monoclinic BiSbS3 in C2/m, freestanding sheet, thickness 1 layer
functional: N12-SX
E_vac − E_CBM: 4.38 eV

(010) monoclinic Ga2SeTe2 surface in Cc, slab thickness = 10.5 Å
functional: DFT (PBEsol)
E_vac − E_CBM: 4.30 eV